Calculated properties

crystal & symmetry & system & functional & remark & result \\
\hline
WMo$_{5}$ & C2/m & +3% biaxial strain in the (100) plane & LAK & - & volume 16.9 Å³ per atom \\
Mg$_{2}$PdZn & P4/mmm & -0.5% uniaxial strain along [001] & revPBE & without LO-TO splitting & top optical phonon 274 cm⁻¹ \\